Calculated properties

Compound  Space group  Method  Result
AuSnSb2  Cmmm, #65  r2SCAN+rVV10  main component Vzz of the EFG tensor at Au 10.8 ×10²¹ V/m²; Au quadrupolar asymmetry parameter ηQ 0.51; Au NQCC (absolute value) 143 MHz; highest Au NQR frequency 74.5 MHz
Ti2Ni9Ir  C2/m, #12  r2SCAN  main component Vzz of the EFG tensor at Ir 11.1 ×10²¹ V/m²; Ir quadrupolar asymmetry parameter ηQ 0.15
SrIr2Sb2  C2/m, #12  r2SCAN  main component Vzz of the EFG tensor at Ir 12.6 ×10²¹ V/m²; Ir quadrupolar asymmetry parameter ηQ 0.26
NbRh2Au  P4/mmm, #123  r2SCAN  main component Vzz of the EFG tensor at Au -6.59 ×10²¹ V/m²; Au quadrupolar asymmetry parameter ηQ 0.00; Au NQCC (absolute value) 87.1 MHz; highest Au NQR frequency 43.5 MHz
C12H18ClIrO  P-1, #2  r2SCAN+rVV10  main component Vzz of the EFG tensor at Ir 28.8 ×10²¹ V/m²; Ir quadrupolar asymmetry parameter ηQ 0.58; Ir NQCC (absolute value) 568 MHz; highest Ir NQR frequency 300 MHz; main component Vzz of the EFG tensor at O -1.02 ×10²¹ V/m²; O quadrupolar asymmetry parameter ηQ 0.13
TaCoIrPt  Pmmm, #47  r2SCAN  main component Vzz of the EFG tensor at Pt -8.76 ×10²¹ V/m²; Pt quadrupolar asymmetry parameter ηQ 0.80
Rb2SrOs2O7  I4/mmm  r2SCAN  main component Vzz of the EFG tensor at Os -21.9 ×10²¹ V/m²; Os quadrupolar asymmetry parameter ηQ 0.00; Os NQCC (absolute value) 456 MHz; highest Os NQR frequency 228 MHz
BaSr3Pt  Pmn21, #31  r2SCAN+rVV10  main component Vzz of the EFG tensor at Pt 10.9 ×10²¹ V/m²; Pt quadrupolar asymmetry parameter ηQ 0.20
Ta2NiIr  I4/mmm, #139  r2SCAN  main component Vzz of the EFG tensor at Ir -14.6 ×10²¹ V/m²; Ir quadrupolar asymmetry parameter ηQ 0.00; Ir NQCC (absolute value) 288 MHz; highest Ir NQR frequency 144 MHz
Rb2NiAuBr6  I4/mmm, #139  r2SCAN+U+rVV10  main component Vzz of the EFG tensor at Au -0.125 ×10²¹ V/m²; Au quadrupolar asymmetry parameter ηQ 0.00; Au NQCC (absolute value) 1.65 MHz; highest Au NQR frequency 0.825 MHz
IrPt3Sn4  P2/m, #10  r2SCAN  main component Vzz of the EFG tensor at Ir -20.2 ×10²¹ V/m²; Ir quadrupolar asymmetry parameter ηQ 0.21; Ir NQCC (absolute value) 399 MHz; highest Ir NQR frequency 201 MHz
Ba6ZnIn2  P42/mnm, #136  r2SCAN  main component Vzz of the EFG tensor at Zn 2.94 ×10²¹ V/m²; Zn quadrupolar asymmetry parameter ηQ 0.88; Zn NQCC (absolute value) 8.67 MHz; highest Zn NQR frequency 2.34 MHz; main component Vzz of the EFG tensor at In -4.04 ×10²¹ V/m²; In quadrupolar asymmetry parameter ηQ 0.20
CaPtZn2Ge  Imm2  r2SCAN  main component Vzz of the EFG tensor at Pt -5.78 ×10²¹ V/m²; Pt quadrupolar asymmetry parameter ηQ 0.57
Au2Ga3Al  P-4m2, #115  r2SCAN  main component Vzz of the EFG tensor at Au -1.48 ×10²¹ V/m²; Au quadrupolar asymmetry parameter ηQ 0.30; Au NQCC (absolute value) 19.6 MHz; highest Au NQR frequency 9.93 MHz
La3AsPO  P21/m, #11  r2SCAN+rVV10  main component Vzz of the EFG tensor at As 4.06 ×10²¹ V/m²; As quadrupolar asymmetry parameter ηQ 0.08; As NQCC (absolute value) 30.6 MHz; highest As NQR frequency 15.3 MHz; main component Vzz of the EFG tensor at P 1.21 ×10²¹ V/m²; P quadrupolar asymmetry parameter ηQ 0.68
Cr4AuGaC2  P-6m2, #187  r2SCAN  main component Vzz of the EFG tensor at C -0.03 ×10²¹ V/m²